DFT results

## ZrMoO₅ (C2/c), (100)-oriented surface, O-terminated, with O and ZrMoO beneath
r²SCAN results
calculated E_gap at the surface: 2.49 eV

## GaAlS₃ (Cc), (010)-oriented surface, terminated by GaS (out of GaAlS₃), with AlS₂ (out of GaAlS₃) and GaAlS₃ beneath
r²SCAN results
calculated E_gap at the surface: 2.76 eV

## stannite Cu₂CdSiTe₄ (I4̄2m), (101)-oriented surface, terminated by a half layer of Cd, with Te beneath
r²SCAN+rVV10 results
calculated E_gap at the surface: 0.75 eV

## YSc2In3Se6 (C2/m), (131) surface, ending in 2 Se over YSc2In3Se2
r²SCAN+rVV10 results
calculated E_gap at the surface: 0.44 eV

## Na4MoO2N2 (P-1), (011) surface, ending in Na over Na and N
r²SCAN results
calculated E_gap at the surface: 2.51 eV

## Ni(O2)2F2 (Pca21), (010) surface, ending in half a plane of O over O, F, Ni, O, OF, OF, O, Ni, F, O, 2 O and O
r²SCAN+rVV10 results
calculated E_gap at the surface: 1.56 eV

## Eu₂GeB₂O₈ (Pbcn), (001)-oriented surface, B-terminated, with a half layer of Ge, 2 O and O beneath
r²SCAN results
calculated E_gap at the surface: 0.17 eV

## SnB₄S₇ (Pmn2₁), (100)-oriented surface, terminated by a half layer of SnS, with BS₂ beneath
r²SCAN results
calculated E_gap at the surface: 1.80 eV

## double perovskite lanthanum magnesium titanate, (101̄)-oriented surface, O-terminated, with O and O beneath
r²SCAN results
calculated E_gap at the surface: 3.38 eV

## CaTiF₆ (calcium fluorotitanate) (Fm3̄m), (100)-oriented surface, F-terminated, with CaTiF₄ beneath
r²SCAN results
calculated E_gap at the surface: 5.22 eV

## SnSiO₃ (P2/c), (010)-oriented surface, terminated by Sn₂O₂ (out of Sn₂O₆), with 4 O (out of Sn₂O₆) and 2 Si beneath
r²SCAN results
calculated E_gap at the surface: 2.83 eV

## double perovskite NaLa₂OsO₆, (001)-oriented surface, terminated by a half layer of La, with O beneath
r²SCAN results
calculated E_gap at the surface: 1.36 eV

## tetragonal YNbO4 (I41/a), (112) surface, ending in O over 2 O
r²SCAN results
calculated E_gap at the surface: 4.05 eV

## Cd3TeS2 (Fdd2), (010) surface, ending in S over Cd2Te
r²SCAN+rVV10 results
calculated E_gap at the surface: 1.18 eV

## CsTmSiS4 (P212121), (010) surface, ending in half a plane of S over S
r²SCAN+rVV10 results
remark: 4f levels left out
calculated E_gap at the surface: 2.77 eV

## Mg2P2Se6 (C2/m), (001) surface, ending in 3 Se over P
r²SCAN+rVV10 results
calculated E_gap at the surface: 2.32 eV

## Ba₃Ca₂Si₂N₆ (C2/c), (111̄)-oriented surface, terminated by a half layer of Ca, with N beneath
r²SCAN results
calculated E_gap at the surface: 0.97 eV

## inverse trirutile Cr₂WO₆, (001)-oriented surface, CrO₂-terminated, with WO₂ beneath
r²SCAN+U results
calculated E_gap at the surface: 1.36 eV

## DyFeO3 (Pnma), (100) surface, ending in 2 O over Dy
r²SCAN+U results
remark: 4f levels left out
calculated E_gap at the surface: 2.45 eV

## SnF₄ (stannic fluoride) (I4₁/amd), (101)-oriented surface, F-terminated, with F and 2 F beneath
r²SCAN results
calculated E_gap at the surface: 4.16 eV

## BaCaFeF₇ (P2/c), (111)-oriented surface, F-terminated, with 3 F beneath
r²SCAN+U results
calculated E_gap at the surface: 3.25 eV

## Sm₃OsO₇ (Cmcm), (101)-oriented surface, terminated by a half layer of O, with O and O beneath
r²SCAN results
remark: 4f levels left out
calculated E_gap at the surface: 0.39 eV

## Ca₂V₂O₇(O₂) (C2/c), (001)-oriented surface, O-terminated, with O beneath
r²SCAN results
calculated E_gap at the surface: 2.03 eV

## HfZrO₄ (hafnium zirconate) (P4/nbm), (211)-oriented surface, terminated by O (out of HfZrO₂), with a half layer of O, a half layer of O, HfZrO (out of HfZrO₂) and HfZrO₂ beneath
r²SCAN results
calculated E_gap at the surface: 3.23 eV

## KHgSbS3 (C2/c), (11-3) surface, ending in half a plane of K over S
r²SCAN+rVV10 results
calculated E_gap at the surface: 1.93 eV

## CuPtF₆ (P1̄), (011̄)-oriented surface, terminated by a half layer of F, with a half layer of F and 2 F beneath
r²SCAN results
calculated E_gap at the surface: 0.19 eV

## rock-salt CaTe (Fm-3m), (210) surface, ending in CaTe over CaTe
r²SCAN+rVV10 results
calculated E_gap at the surface: 1.88 eV

## SiS₂ (silicon(IV) sulfide) (P2₁/c), (001)-oriented surface, terminated by 2 S, with S beneath
r²SCAN+rVV10 results
calculated E_gap at the surface: 3.44 eV

## RbPbIO₆ (P6₃22), (101̄2)-oriented surface, O-terminated, with O and 2 O beneath
r²SCAN results
calculated E_gap at the surface: 0.64 eV

## RbGdS₂ (R3̄m), (101̄1)-oriented surface, terminated by a half layer of Rb, with S beneath
r²SCAN+rVV10 results
calculated E_gap at the surface: 2.44 eV

## SrCaAuBi (F4̄3m), (110)-oriented surface, SrCaAuBi-terminated, with SrCaAuBi beneath
r²SCAN+rVV10 results
calculated E_gap at the surface: 0.50 eV

## RhSnS (P2₁/c), (001)-oriented surface, Sn-terminated, with RhS beneath
r²SCAN results
calculated E_gap at the surface: 0.00 eV